DFT results

Q: What does DFT (PBEsol) give for Pd on Mo's site at the 1/2⟨111⟩ 71° mixed dislocation in Mo (Im-3m) (Burgers vector 1/2⟨111⟩, line along ⟨111⟩, glide plane (110), one defect per 8.1 Å of line)?
A: The nearest-neighbor distance of Pd at the dislocation core is 2.61 Å, the Löwdin atomic charge of Pd at the dislocation core is 0.24 e, the core-centre distance of the minimum-energy site is 2.1 Å and the excess Voronoi cell volume at its preferred segregation site in the solute-free core is 12.4 %.